First-principles data

When Zn2NiCo (P4/mmm, #123) is calculated with r2SCAN+rVV10, the calculated band gap is 0.0 eV.
When AuPt2Ti3 (P4/mmm, #123) is calculated with HSE06, the calculated band gap is 0.0 eV.
When MnPtF6 (R-3) (+3% uniaxial strain along [11-20], other dimensions held) is calculated with HSE06, the calculated band gap is 3.7 eV.
When Mo2ScB4 (Immm, #71) is calculated with BEEF-vdW, the calculated band gap is 0.0 eV.